Relaxed structures from a DFT study of atomic H adsorbed on Al/Ir-terminated IrAl(110) precovered with 8.8 Cl per nm²

They can include metastable forms and reference structures, such as a clean host or a free molecule. Learned potentials proposed many of the starting structures, and made any amorphous part.

A slab (Al32Cl9HIr32), relaxed in rev-vdW-DF2 with the first 32 atoms held:
74
Lattice="10.4141 0 0 -3.4714 9.8185 0 0 0 22.5" pbc="T T F"
Ir 0.868 1.227 6
Al 3.471 1.227 6
Ir 6.075 1.227 6
Al 8.678 1.227 6
Al 0 3.682 6
Ir 2.603 3.682 6
Al 5.207 3.682 6
Ir 7.81 3.682 6
Ir -0.868 6.136 6
Al 1.736 6.136 6
Ir 4.339 6.136 6
Al 6.943 6.136 6
Al -1.736 8.591 6
Ir 0.868 8.591 6
Al 3.471 8.591 6
Ir 6.075 8.591 6
Al 0 0 8.126
Ir 2.603 0 8.126
Al 5.207 0 8.126
Ir 7.81 0 8.126
Ir -0.868 2.455 8.126
Al 1.736 2.455 8.126
Ir 4.339 2.455 8.126
Al 6.943 2.455 8.126
Al -1.736 4.909 8.126
Ir 0.868 4.909 8.126
Al 3.471 4.909 8.126
Ir 6.075 4.909 8.126
Ir -2.603 7.364 8.126
Al 0 7.364 8.126
Ir 2.603 7.364 8.126
Al 5.207 7.364 8.126
Ir 0.864 1.227 10.232
Al 3.447 1.232 10.242
Al -0.019 3.694 10.236
Al 5.191 3.703 10.242
Ir 7.808 3.67 10.195
Ir -0.88 6.148 10.186
Al 1.717 6.137 10.238
Al 6.937 6.117 10.221
Al -1.736 8.592 10.225
Ir 0.895 8.58 10.232
Al 3.487 8.607 10.247
Ir 6.073 8.594 10.22
Al 8.686 1.227 10.25
Ir 6.033 1.262 10.265
Ir 2.596 3.682 10.251
Ir 4.306 6.161 10.261
Ir 2.511 0.038 12.22
Ir 9.417 2.584 12.245
Ir 0.859 4.911 12.232
Ir 6.023 4.943 12.229
Ir -2.494 7.244 12.187
Ir 4.254 2.504 12.297
Ir 2.513 7.437 12.311
Ir 4.41 9.782 12.266
Al 5.208 0.034 12.397
Al 6.958 2.478 12.467
Al 3.456 4.977 12.512
Al 1.599 2.408 12.573
Al -0.055 7.367 12.634
Al 5.276 7.384 12.565
Al 6.94 9.803 12.659
Al 8.646 4.916 12.965
H 1.704 8.156 13.525
Cl 5.496 1.595 14.207
Cl 2.963 3.349 14.348
Cl 3.683 6.569 14.345
Cl 0.029 1.806 14.393
Cl 6.955 7.978 14.35
Cl -0.316 8.995 14.464
Cl 6.938 4.599 14.565
Cl -0.016 5.357 14.579
Cl 4.364 9.738 14.675

A slab (Al32Cl9HIr32), relaxed in rev-vdW-DF2 with the first 32 atoms held:
74
Lattice="10.4141 0 0 -3.4714 9.8185 0 0 0 22.5" pbc="T T F"
Ir 0.868 1.227 6
Al 3.471 1.227 6
Ir 6.075 1.227 6
Al 8.678 1.227 6
Al 0 3.682 6
Ir 2.603 3.682 6
Al 5.207 3.682 6
Ir 7.81 3.682 6
Ir -0.868 6.136 6
Al 1.736 6.136 6
Ir 4.339 6.136 6
Al 6.943 6.136 6
Al -1.736 8.591 6
Ir 0.868 8.591 6
Al 3.471 8.591 6
Ir 6.075 8.591 6
Al 0 0 8.126
Ir 2.603 0 8.126
Al 5.207 0 8.126
Ir 7.81 0 8.126
Ir -0.868 2.455 8.126
Al 1.736 2.455 8.126
Ir 4.339 2.455 8.126
Al 6.943 2.455 8.126
Al -1.736 4.909 8.126
Ir 0.868 4.909 8.126
Al 3.471 4.909 8.126
Ir 6.075 4.909 8.126
Ir -2.603 7.364 8.126
Al 0 7.364 8.126
Ir 2.603 7.364 8.126
Al 5.207 7.364 8.126
Al 3.459 1.243 10.247
Al -0.023 3.694 10.23
Ir 2.605 3.682 10.248
Ir 7.81 3.671 10.203
Ir -0.884 6.147 10.185
Al 1.731 6.146 10.216
Ir 4.352 6.128 10.216
Al 6.949 6.122 10.234
Al -1.747 8.589 10.227
Ir 0.843 8.62 10.25
Al 3.468 8.591 10.23
Ir 6.069 8.6 10.223
Ir 0.874 1.214 10.25
Al 8.675 1.223 10.259
Ir 6.035 1.257 10.278
Al 5.203 3.697 10.256
Ir 9.435 2.565 12.25
Ir 0.868 4.924 12.209
Ir 6.003 4.982 12.25
Ir -2.487 7.276 12.205
Ir 2.505 7.413 12.213
Ir 2.527 0.051 12.284
Ir 4.269 2.507 12.315
Ir 4.35 9.759 12.269
Al 6.975 2.496 12.448
Al 1.61 2.505 12.474
Al 5.209 7.372 12.522
Al 1.757 9.795 12.518
Al 3.46 5.017 12.591
Al -0.013 7.334 12.554
Al 6.858 9.789 12.631
Al 8.666 4.928 12.96
H 1.632 0.698 13.475
Cl 5.597 1.767 14.233
Cl 2.901 3.245 14.344
Cl -0.142 1.863 14.442
Cl 3.416 6.565 14.403
Cl 7.025 8.086 14.366
Cl 0.14 8.945 14.368
Cl 6.969 4.704 14.558
Cl 0.006 5.354 14.558
Cl 4.29 9.647 14.67

A slab (Al32Cl9HIr32), relaxed in rev-vdW-DF2 with the first 32 atoms held:
74
Lattice="10.4141 0 0 -3.4714 9.8185 0 0 0 22.5" pbc="T T F"
Ir 0.868 1.227 6
Al 3.471 1.227 6
Ir 6.075 1.227 6
Al 8.678 1.227 6
Al 0 3.682 6
Ir 2.603 3.682 6
Al 5.207 3.682 6
Ir 7.81 3.682 6
Ir -0.868 6.136 6
Al 1.736 6.136 6
Ir 4.339 6.136 6
Al 6.943 6.136 6
Al -1.736 8.591 6
Ir 0.868 8.591 6
Al 3.471 8.591 6
Ir 6.075 8.591 6
Al 0 0 8.126
Ir 2.603 0 8.126
Al 5.207 0 8.126
Ir 7.81 0 8.126
Ir -0.868 2.455 8.126
Al 1.736 2.455 8.126
Ir 4.339 2.455 8.126
Al 6.943 2.455 8.126
Al -1.736 4.909 8.126
Ir 0.868 4.909 8.126
Al 3.471 4.909 8.126
Ir 6.075 4.909 8.126
Ir -2.603 7.364 8.126
Al 0 7.364 8.126
Ir 2.603 7.364 8.126
Al 5.207 7.364 8.126
Ir 0.896 1.212 10.213
Al 3.475 1.222 10.245
Ir 6.088 1.228 10.235
Al 0.005 3.679 10.23
Ir 2.599 3.696 10.22
Al 5.196 3.67 10.241
Ir 7.804 3.677 10.234
Ir -0.872 6.135 10.197
Al 1.734 6.149 10.222
Ir 4.363 6.117 10.217
Ir 0.851 8.601 10.24
Al 3.484 8.601 10.229
Ir 6.069 8.577 10.22
Al 8.711 1.208 10.265
Al 6.945 6.134 10.255
Al -1.761 8.584 10.269
Ir -0.709 2.369 12.235
Ir 4.449 2.353 12.235
Ir 0.979 4.872 12.219
Ir -2.44 7.228 12.25
Ir 2.552 7.43 12.187
Ir 2.549 0.002 12.282
Ir 6.051 4.871 12.273
Ir 4.503 9.736 12.271
Al 6.991 2.415 12.524
Al 1.79 2.461 12.514
Al -1.691 4.863 12.462
Al 3.509 4.917 12.56
Al 5.288 7.354 12.552
Al 1.795 9.8 12.62
Al 0.061 7.298 12.744
H 1.601 0.67 13.444
Al 10.158 0.192 13.584
Cl 8.614 3.285 14.237
Cl 3.567 6.774 14.341
Cl 6.815 0.514 14.421
Cl 3.225 2.963 14.361
Cl 7.065 7.848 14.428
Cl 0.148 9.086 14.421
Cl 0.337 5.694 14.486
Cl 5.989 4.766 14.648
Cl 0.026 0.977 15.589

A slab (Al32Cl9HIr32), relaxed in rev-vdW-DF2 with the first 32 atoms held:
74
Lattice="10.4141 0 0 -3.4714 9.8185 0 0 0 22.5" pbc="T T F"
Ir 0.868 1.227 6
Al 3.471 1.227 6
Ir 6.075 1.227 6
Al 8.678 1.227 6
Al 0 3.682 6
Ir 2.603 3.682 6
Al 5.207 3.682 6
Ir 7.81 3.682 6
Ir -0.868 6.136 6
Al 1.736 6.136 6
Ir 4.339 6.136 6
Al 6.943 6.136 6
Al -1.736 8.591 6
Ir 0.868 8.591 6
Al 3.471 8.591 6
Ir 6.075 8.591 6
Al 0 0 8.126
Ir 2.603 0 8.126
Al 5.207 0 8.126
Ir 7.81 0 8.126
Ir -0.868 2.455 8.126
Al 1.736 2.455 8.126
Ir 4.339 2.455 8.126
Al 6.943 2.455 8.126
Al -1.736 4.909 8.126
Ir 0.868 4.909 8.126
Al 3.471 4.909 8.126
Ir 6.075 4.909 8.126
Ir -2.603 7.364 8.126
Al 0 7.364 8.126
Ir 2.603 7.364 8.126
Al 5.207 7.364 8.126
Ir 0.881 1.218 10.246
Ir 6.061 1.237 10.186
Al 8.654 1.254 10.244
Al -0.011 3.669 10.244
Ir 2.602 3.681 10.218
Ir 7.82 3.692 10.217
Ir -0.883 6.148 10.226
Al 1.738 6.139 10.218
Ir 4.351 6.129 10.2
Al 6.946 6.133 10.249
Al -1.735 8.59 10.246
Al 3.457 8.594 10.223
Ir 6.072 8.593 10.226
Al 3.48 1.255 10.253
Al 5.226 3.68 10.258
Ir 0.833 8.61 10.266
Ir 7.657 0.097 12.202
Ir 0.969 4.845 12.186
Ir 5.94 5.014 12.246
Ir 2.532 7.395 12.21
Ir 2.512 0.091 12.307
Ir 4.467 2.42 12.259
Ir 9.395 2.533 12.258
Ir -2.578 7.378 12.268
Al 10.315 0.004 12.424
Al 5.196 0.015 12.535
Al 5.177 7.403 12.486
Al 8.627 4.915 12.586
Al -0.023 7.31 12.562
Al 1.718 2.526 12.709
Al 3.446 4.914 12.758
Al 6.918 2.339 13.333
H 1.562 0.61 13.52
Cl 5.337 9.105 14.221
Cl -0.022 5.576 14.338
Cl 0.34 9.147 14.331
Cl 6.955 4.487 14.429
Cl 0.054 2.199 14.469
Cl 3.461 3.067 14.46
Cl 3.265 6.556 14.47
Cl -2.518 7.535 14.653
Cl 6.584 1.457 15.318

A slab (Al32Cl9Ir32), relaxed in rev-vdW-DF2 with the first 32 atoms held:
73
Lattice="10.4141 0 0 -3.4714 9.8185 0 0 0 22.5" pbc="T T F"
Ir 0.868 1.227 6
Al 3.471 1.227 6
Ir 6.075 1.227 6
Al 8.678 1.227 6
Al 0 3.682 6
Ir 2.603 3.682 6
Al 5.207 3.682 6
Ir 7.81 3.682 6
Ir -0.868 6.136 6
Al 1.736 6.136 6
Ir 4.339 6.136 6
Al 6.943 6.136 6
Al -1.736 8.591 6
Ir 0.868 8.591 6
Al 3.471 8.591 6
Ir 6.075 8.591 6
Al 0 0 8.126
Ir 2.603 0 8.126
Al 5.207 0 8.126
Ir 7.81 0 8.126
Ir -0.868 2.455 8.126
Al 1.736 2.455 8.126
Ir 4.339 2.455 8.126
Al 6.943 2.455 8.126
Al -1.736 4.909 8.126
Ir 0.868 4.909 8.126
Al 3.471 4.909 8.126
Ir 6.075 4.909 8.126
Ir -2.603 7.364 8.126
Al 0 7.364 8.126
Ir 2.603 7.364 8.126
Al 5.207 7.364 8.126
Ir 0.863 1.227 10.229
Al 3.481 1.237 10.25
Ir 6.062 1.233 10.184
Al -0.015 3.666 10.244
Ir 2.602 3.68 10.219
Ir 7.817 3.696 10.215
Al 1.738 6.128 10.226
Ir 4.35 6.129 10.207
Ir -0.888 6.154 10.23
Al -1.725 8.605 10.245
Ir 0.871 8.578 10.227
Al 3.463 8.591 10.231
Ir 6.077 8.598 10.235
Al 8.654 1.25 10.252
Al 5.227 3.68 10.256
Al 6.945 6.14 10.256
Ir 2.49 0.119 12.236
Ir 7.642 0.097 12.208
Ir 4.472 2.415 12.246
Ir 0.955 4.825 12.189
Ir 2.498 7.401 12.218
Ir 9.362 2.545 12.261
Ir 5.945 5.017 12.251
Ir -2.586 7.41 12.275
Al 10.358 0.061 12.521
Al 5.16 7.406 12.475
Al 8.621 4.936 12.584
Al -0.03 7.365 12.566
Al 1.68 9.812 12.6
Al 1.712 2.478 12.726
Al 3.439 4.903 12.731
Al 6.908 2.368 13.313
Cl 5.28 9.05 14.229
Cl -0.054 5.565 14.328
Cl 0.095 2.019 14.438
Cl 3.449 3.061 14.444
Cl 6.943 4.503 14.439
Cl 0.207 9.303 14.377
Cl 3.235 6.52 14.454
Cl -2.519 7.546 14.65
Cl 6.583 1.467 15.294
